Calculated properties

Task: estimate the DD-r2SCAN result for Na_Ga in beta-Ga₂O₃ (Ga sublattice position coordinated by 6 O atoms, mean separation 2.00 Å, total spin magnetization 0 μB (charge state 0), 1 μB (charge state -1)) (remark: a lower electronic state was found; one vibration describes it poorly; the host also self-traps holes; from an extrapolated curve; such barriers missed their lab check, and real ones can be far lower).
Answer: Marcus barrier height for hole trapping at the defect with charge -1 0.28 eV